compound	symmetry	system	functional	result	expt.
YFe2	P63/mmc	no spin	GGA-PBEsol	density of states within about 0.4 eV of the Fermi level 1.706 states/eV per atom; energy relative to the ferromagnetic start 147.6 meV per Fe atom	-
Mn3GaN (manganese gallium nitride)	Pm-3m, no. 221	moments aligned ferromagnetically	GGA-PBEsol	density of states within about 0.4 eV of the Fermi level 0.768 states/eV per atom; spin polarisation near the Fermi level -16.40 %; largest spin moment on one atom 0.871 μB	Mn3GaN (cubic, Pm-3m): ordered moment 2.34 μB (for Mn, 4.2 K)
TiVO4	P2_1/c, no. 14	-	revTPSS	density of states within about 0.4 eV of the Fermi level 0.400 states/eV per atom; spin polarisation near the Fermi level 96.35 %; largest spin moment on one atom 0.951 μB	-
FeCoPtNi	Pm, no. 6	uniaxial strain ε = -0.75% along [100]	GGA-PBEsol	density of states within about 0.4 eV of the Fermi level 1.085 states/eV per atom; spin polarisation near the Fermi level -40.56 %; largest spin moment on one atom 2.759 μB	-